Calculated properties

At the r²SCAN level, YPS (Pnma) shows a V/N of 20 Å³ per atom.